Simulation summary

Within SevenNet-l3i5+D3(BJ) (machine-learned potential), monoclinic Ca2ScBiO6(010) surface [P21/c, monoclinic] (film thickness 8.6 Å) is found to have a surface energy γ of 1.4 J/m^2.
MgZn2-type KAg2(10-10) surface (film thickness 14.9 Å) was studied in HSE06 (remark: doubtful: it includes the strain energy of another functional's geometry), where its surface energy γ equals 0.2 J/m^2.